Within PBEsol+D3(BJ), the neutral Bi vacancy (V_{Bi}) (site 1 of 2) in barium bismuthate [R3, No. 146] (30-atom simulation cell, with respect to the elemental phases) (remark: doubtful: it includes the strain energy of another functional's geometry) is found to have a defect formation enthalpy ΔHf of 6.79 eV.